Simulation summary

When orthorhombic Bi2SbTe4 (Imma, no. 74) is calculated with DFT-HSE06, the D(E) averaged from about 0.4 eV below to about 0.4 eV above EF is 0.332 states/eV per atom and the energy relative to the composition-weighted average of Bi3Te4 and Sb3Te4 in their Cmmm forms is -1.498 meV/atom. We ran r2SCAN+rVV10 on monoclinic Ru2Si (C2/m, no. 12) and found that its D(E) averaged from about 0.2 eV below to about 0.2 eV above EF is 0.624 states/eV per atom. We ran DFT (LDA) on Sr substituting for Ti (12-fold site) in Ti5Se4 (I4/m) (1 in 15) and found that its D(E) averaged from about 0.4 eV below to about 0.4 eV above EF is 0.866 states/eV per atom. We ran PBEsol+DMFT on a Mo dopant on an Al site in D03 Cu3Al (1 in 8) and found that its largest long-lived d-shell local moment in the paramagnetic state is 1.166 μ_B and its maximum instantaneous local moment of a d shell is 2.118 μ_B.